DFT results

With r2SCAN, we obtain for a substitutional Ag dopant (AgSi) in diamond cubic silicon (lowest formation energy configuration for each q) (remark: the spin is unsure) a lowest of the three principal elastic dipole components, charge +1, Fermi level pinned to the VBM (positive = lattice dilation) of -2.6 eV, a middle principal elastic dipole moment at charge +1, Fermi level at VBM (sign convention: positive expands the crystal) of 5.8 eV and a P1 in the +1 charge state for EF = Ev (elastic dipole principal values ordered P1 ≥ P2 ≥ P3, positive for dilatation of the crystal) of 5.8 eV.